DFT (PBEsol) run on Ca3NiMnO6 (R-3c), -3.6% biaxial strain in the (11-20) plane (remark: not the ground state) finished: magnetic moment = 0.45 μB per atom
r2SCAN+rVV10 run on Cl6CoNi (P-31m, No. 162) finished: spin polarisation near the Fermi level = 70.26 %, largest spin moment on one atom = 1.015 μB
DFT (PBEsol) run on CuGe2MnSr (I-4m2, No. 119) finished: volume = 18.5 Å³ per atom
MACE-MPA-0 (machine-learned potential) run on Au8Fe (I4/mmm, No. 139) finished: lowest optical phonon at the zone centre (negative if imaginary) = 50.94 cm⁻¹